Crystal & Symmetry & Case & Method & Remark & Result & experiment \\
\hline
AlCuRu$_2$ & #123 & - & optPBE-vdW & - & bulk elastic modulus 203 GPa & - \\
Hg$_3$SSe$_2$ & #156 & -1% uniaxial strain along [0001] & GGA-PBEsol & - & cell volume per atom 27.7 A^3/atom & - \\
V$_4$C$_3$ & #166 & - & GGA-PBEsol & - & elastic stiffness constant C$_{33}$ 514.8 GPa; elastic stiffness constant C$_{44}$ 123.6 GPa; VRH Poisson's ratio 0.253; polycrystalline P-wave velocity 9.098 km/s; polycrystalline transverse sound velocity 5.230 km/s; Debye temperature derived from elastic moduli 815.6 K & - \\
Mn$_2$V & #227 & - & GGA-PBEsol & - & near-Fermi-level density of states (DOS, window half-width ≈ 0.2 eV) 1.752 states/eV per atom; Hill-averaged shear modulus G$_H$ 88.36 GPa; E$_{VRH}$ 239.2 GPa; elastic stiffness constant C$_{11}$ 346.8 GPa; elastic stiffness constant C$_{12}$ 234.7 GPa; elastic stiffness constant C$_{44}$ 119.9 GPa & - \\
BiCu$_2$LaO$_2$Se$_2$ & #99 & - & MACE-MPA-0 (machine-learned potential) & - & E$_f$ -1.39 eV/atom & - \\
Co3N & P6322 & -0.8% biaxial strain in the (10-10) plane & GGA-PBEsol & - & near-Fermi-level density of states (DOS, window half-width ≈ 0.2 eV) 1.201 states/eV per atom; electron spin polarization in an energy window around E$_F$ -41.43 %; maximum local spin moment 0.832 Bohr magnetons; elastic strain energy 1.403 meV/atom; mean biaxial stress (tension positive) -3.131 GPa & - \\
Mo$_3$Al & #225 & - & EAM (force field) & - & bulk elastic modulus 172 GPa & - \\
K$_2$Sb$_2$SSe$_3$ & #1 & at 6 GPa & GGA-PBEsol & - & calculated minimum direct band gap 0.596 eV & - \\
HgCu$_2$SiSeTe$_3$ & #8 & +1% biaxial strain in the (100) plane & r²SCAN & - & maximum first-shell bond length around mercury 2.856 Å; strain along the (100) plane normal -0.645 % & - \\
MgSiO$_3$ (magnesium metasilicate) & #61 & +3% shear strain between [010] and [001] & HSE & - & calculated band gap E$_g$ 6.68 eV & unstrained MgSiO3 (enstatite, Pbca): band gap = 8.8 eV (300 K, normal-incidence specular reflectance) \\
Rh$_2$UGe$_2$ & #139 & - & HSE12s & - & magnetic moment 0.00 Bohr magnetons per atom & - \\
IrBa$_2$O$_4$ & #139 & -1% biaxial strain in the (001) plane & rSCAN & - & near-Fermi-level density of states (DOS, window half-width ≈ 0.2 eV) 0.498 states/eV per atom & - \\
SrBaCl$_4$ & #123 & +2.4% biaxial strain in the (110) plane, other dimensions held & PET-OMat-S (machine-learned potential) & - & elastic strain energy 8.040 meV/atom; mean biaxial stress (tension positive) 1.612 GPa & - \\
In$_2$AlMnCa & #123 & on the lattice of BaMnAlIn2 & r²SCAN & - & calculated band gap E$_g$ 0.00 eV & - \\
Sc$_2$Ag$_2$Te$_3$Se & #7 & - & PET-OMAD-S (machine-learned potential) & - & min. optical phonon freq. at Γ (imag. as negative) 17.73 cm^-1 & - \\
Al$_2$AuPd & #164 & - & r²SCAN & - & near-Fermi-level density of states (DOS, window half-width ≈ 0.4 eV) 0.402 states/eV per atom & - \\
NbTaK$_2$O$_6$ & #44 & - & r²SCAN & - & average electron effective mass 0.48 m_0 & - \\
Au$_6$Ge$_5$ & #12 & - & HSE & doubtful: it includes the strain energy of another functional's geometry & E$_f$ 0.15 eV/atom & - \\
RuZr$_4$Si$_4$ & #12 & - & r²SCAN & - & average distance from the Ru site to its 4 nearest neighbors 2.388 Å & - \\
Cu$_4$MnS$_5$ & #82 & +2% biaxial strain in the (001) plane & MACE-MPA-0 (machine-learned potential) & - & elastic strain energy 2.375 meV/atom; mean biaxial stress (tension positive) 1.068 GPa & - \\
HgSnBi & I4mm & - & GGA-PBEsol & - & near-Fermi-level density of states (DOS, window half-width ≈ 0.2 eV) 0.465 states/eV per atom & - \\
GaNb$_2$ & #139 & - & r²SCAN & - & crystal density 8.255 g cm⁻³; average nearest-neighbor distance 2.821 Å; lattice parameter along the a axis 3.438 Å; lattice parameter c 8.697 Å; average distance from the Ga site to its 10 nearest neighbors 2.840 Å & - \\
Pb2TiO4 & I4/mmm & - & DD-RSH-CAM & - & calculated band gap E$_g$ 2.90 eV & - \\
chlorothiazide form I (C$_7$H$_6$ClN$_3$O$_4$S$_2$) & - & - & r2SCAN+D3(BJ)-ATM & doubtful: the cell isn't fully relaxed & calculated band gap E$_g$ 3.73 eV & - \\
Cu$_3$ZnS$_4$ & #215 & - & HSE & - & calculated band gap E$_g$ 0.00 eV & - \\
Al$_2$TiLa$_3$O$_9$ & #164 & +1.5% biaxial strain in the (11-20) plane & PBEsol+DMFT & - & calculated band gap E$_g$ 0.25 eV & - \\
V5Se2 & I4/mmm & - & rVV10 & - & bulk elastic modulus 81 GPa & - \\
CoFe$_3$Hf$_4$ & #47 & - & GGA-PBEsol & - & lattice parameter along the a axis 3.094 Å; unit cell dimension b 4.382 Å; lattice parameter c 8.758 Å; crystal density 13.15 g cm⁻³; average nearest-neighbor distance 2.676 Å & - \\
Ga$_4$In$_3$Sb$_4$As$_3$ & #160 & +3.6% biaxial strain in the (0001) plane & GGA-PBEsol & - & calculated band gap E$_g$ 0.00 eV & - \\
Magnéli phase V$_9$O$_{17}$ & - & - & r2SCAN+SOC & - & maximum absolute local orbital moment 0.024 Bohr magnetons & - \\
Y3Pd2Al7 & R-3m & - & r²SCAN & - & lattice parameter along the a axis 5.485 Å; lattice parameter c 25.96 Å; crystal density 4.924 g cm⁻³; average nearest-neighbor distance 2.744 Å & - \\
CoP$_2$ (cobalt diphosphide) & #205 & - & r²SCAN & - & near-Fermi-level density of states (DOS, window half-width ≈ 0.4 eV) 0.739 states/eV per atom & - \\